Crystal  System  Method  Remark  net Ru gain per ALD cycle at a substrate temperature of 100 °C [atoms/nm²]  net Ru gain per ALD cycle at a substrate temperature of 200 °C [atoms/nm²]  net Ru gain per ALD cycle at a substrate temperature of 300 °C [atoms/nm²]  net Ru gain per ALD cycle at a substrate temperature of 400 °C [atoms/nm²]
Ru thermal ALD on Ru(0001) with Ru(Me-amd)2(CO)2 as the precursor and CH3CH2OH as the co-reactant  doses: 10 Pa for 2 s then 100 Pa for 10 s, with 5 s purges, Me-amd: N,N'-dimethylacetamidinate  a mean-field microkinetic model on optB88-vdW//rev-vdW-DF2 (worse than guessing on published processes)  this model missed its lab check; the model has no sink for the precursor's carbon, so any that stays limits growth; no growth of Ru, with solid C favoured; that may be false, as this functional puts deposition too far uphill  0.00  0.00  0.00  0.00